Simulation summary

1. RbBa2TaO5 (Immm): HSE calculated VBM–CBM gap 4.8 eV
2. Fe3Co2Pd4Ni3 (Pmm2), neutral antisite Pd on the Co sublattice (PdCo) (next to 2 Co, 4 Fe and 6 Pd), 48-atom supercell, referenced to the pure elements: GGA-PBEsol defect formation energy -0.2 eV
3. ReMo2WB8 (Pm): LDA near-Fermi-level density of states (DOS, window half-width ≈ 0.4 eV) 0.259 states/eV per atom
4. BaZnO2 (Pnma), (100) slab, film thickness 6.0 Å: r²SCAN specific surface energy 0.9 J m-2